Simulation summary

polar dissociation of an isolated SF4 molecule to SF3⁺ and F⁻ by electron impact by CCSD(T)//ωB97X-D3(BJ) (remark: not checked against measurements) => thermochemical threshold energy at 0 K 8.95 eV
a-InZnO (In:Zn = 1:2), O atom (bonded to 3 In and 1 Zn; to 2 In and 2 Zn without the defect; 2.56 Å from the defect) at interstitial H (charge -1; as a hydroxyl; nearest metals Zn at 2.4 Å, Zn at 2.5 Å, In at 2.6 Å, In at 2.6 Å and In at 2.8 Å) by r2SCAN meta-GGA (remark: not checked against measurements; a learned potential made the glass; it may ionize in a larger cell; metals trap two of the electrons, and in HSE06 such forms are almost never as stable as charge +1; includes a lasting rearrangement of the glass; without the cell's charged background, about 0.2 eV higher per unit of positive charge; with the core hole its sign may differ) => initial-state O 1s binding-energy shift (relative to its element's mean in the defect-free film) -0.70 eV, initial-state O 1s binding-energy shift (relative to the same atom without the defect) -0.78 eV
monoclinic hafnium oxide in No. 14, Ta_{Hf} center by HSE06 hybrid DFT (remark: this method missed its lab check on levels) => zero phonon line (hole capture at charge 0) 4.56 eV, relaxation energy (hole capture at charge 0) 0.87 eV, mean phonon energy (hole capture at charge 0) 80 meV, lower bound on the Huang Rhys factor (hole capture at charge 0) 10.9, classical barrier to nonradiative capture (hole capture at charge 0) 3.90 eV, emission peak if radiative (hole capture at charge 0) 3.69 eV
titanium disilicide (TiSi2) in No. 70, 0.2 at.% excess Ti, with a the shortest axis and c the longest by PBEsol + transition-state theory with r2SCAN vibrations (remark: the same calculation in r2SCAN missed its lab check on diffusion in compounds; leaves out a mechanism that could be faster; a lower path may exist) => Arrhenius activation energy at 300 °C of the net-transport (not tracer) diffusivity of Ti (along a) 3.41 eV, log10 of the net-transport (not tracer) diffusivity of Ti in cm²/s at 100 °C (along a) -48.2, log10 of the net-transport (not tracer) diffusivity of Ti in cm²/s at 300 °C (along a) -32.2, log10 of the net-transport (not tracer) diffusivity of Ti in cm²/s at 400 °C (along a) -27.8
In–As oxidation by Cl2(aq) in InAs modeled as the In(OH)2(H2O)-AsH2 cluster, 3 further explicit waters, etchant at 1 mol/L, multistep oxidation by ωB97M-V/SMD//B3LYP-D4 (remark: this method missed its lab check; the metal has fewer neighbors than in many solids, so may react far more easily than its film; the metal may hold too few waters; ωB97M-V's barriers on metals are below measured ones) => Gibbs energy barrier at 25 °C (largest rise from the reactants or any minimum reached first) 31.1 kJ/mol, log10 of the Eyring rate per bond in s⁻¹ (25 °C, 1 mol/L of etchant) 7.3
hydroxylated α-Al2O3(0001) surface (15.3 bridging OH nm⁻²), reaction O-H* + SiMe3Cl → O-SiMe3* + HCl (first ligand exchange), 1.37 nm² cell by r2SCAN+rVV10 (remark: not checked against measurements) => adsorption energy before reaction (negative if bound) -0.52 eV, reaction energy (from the separated reactants to the separated products) 0.29 eV, reaction energy (from the separated reactants to the separated products, at the best site found) 0.13 eV
appearance of S⁺ from gaseous RuS3 under electron impact (co-products: RuS2 + 2 e⁻) by PBE0-D3(BJ)//ωB97X-D3(BJ) (remark: not checked against measurements; a ground state's spin is unsure) => thermochemical threshold energy at 0 K 14.23 eV
amorphous SiO2 with 4.1 OH per 100 Å² of surface, reaction O-H* + BCl3 → O-BCl2* + HCl, 1.45 nm² cell, gas at 10 Pa by transition-state theory on HSE06-D3(BJ)//r2SCAN+rVV10 (remark: not checked against measurements; one patch of a glass that a learned potential made; the slab has a lower form) => Arrhenius activation energy of desorption of the gaseous product (250 °C) 0.29 eV, log10 of the rate constant of desorption of the gaseous product in s⁻¹ (250 °C) 12.6